r²SCAN run on orthorhombic YZrRe2Os2(100) slab in Cmc2_1 finished: γ_surf = 2.59 J/m2
HSE06+D3 run on tetragonal AgBe2GaTe4 in I-4 finished: ΔHf = -0.35 eV atom⁻¹
r²SCAN+rVV10 run on orthorhombic Hg3Zn3Se4S2(132) slab in Fdd2 finished: γ_surf = 0.45 J/m2
vdW-DF3-opt2 run on monoclinic B2S3 in Cm finished: ΔHf = -0.41 eV atom⁻¹ [experimental value: B2S3 (amorphous): formation enthalpy = -58.4 kcal/mol (298.15 K, glass)]
r²SCAN+rVV10, against HSE06's band edges run on orthorhombic PbS in Cmcm, hydrogen interstitial finished: donor CTL below the CB minimum = 0.13 eV, acceptor ionization energy = 1.48 eV, depth of the defect's deepest level from the nearer band edge = 0.13 eV, formation energy of interstitial H⁺ with the Fermi level at the valence band maximum = 0.38 eV
r²SCAN+rVV10 run on monoclinic Zn5In2Sn5N12(010) slab in Pc finished: γ_surf = 1.78 J/m2
HSE run on SrCa5W2O12 in R3 finished: ρ = 5.22 g/cm³, formation energy ΔEcp relative to the most competing phases = 41 meV atom⁻¹
r²SCAN run on α-TeO2 in P41212 finished: self-trapping energy of the electron polaron = 0.48 eV, electron polaron level below the CBM = 2.58 eV
HSEsol run on CaSn3O7 in Cc finished: net magnetic moment μ = 0.00 μB per atom
r²SCAN run on tetragonal PbMoO4 in I4_1/amd finished: shear modulus G = 16 GPa, elastic modulus = 46 GPa [experimental value: PbMoO4 (I41/a): shear modulus = 25.05 GPa (298 K, Hill average from single-crystal elastic constants, ultrasonic pulse), Young's modulus = 66 GPa]
r²SCAN run on Ti4Cd4InB6 in P3m1 finished: ΔHf = -0.67 eV atom⁻¹
r²SCAN+U+rVV10 run on tetragonal MgCo2Al6O12 in I4_1/amd finished: largest atomic magnetic moment = 2.48 μ_B, saturation magnetization = 0.00 T, min(E_non-FM) − EFM = -7 meV per magnetic atom
r²SCAN run on hexagonal Co4Ni3Sn7 in P6/mmm finished: compression modulus = 136 GPa
r²SCAN+rVV10 run on monoclinic CsTi3Bi3 in C2/m finished: ρ = 7.68 g/cm³, formation energy ΔEcp relative to the most competing phases = -26 meV atom⁻¹, cohesive energy (E_coh) = 3.70 eV atom⁻¹, total density of states (TDOS) at EF = 0.48 per eV per atom
r²SCAN, from the Fermi surface run on tetragonal TaW4 in I4/m finished: direction-averaged plasma frequency = 6.59 eV
r²SCAN run on tetragonal Cu3AuP4N8 in P-4 finished: atomic volume = 10.0 Å3/atom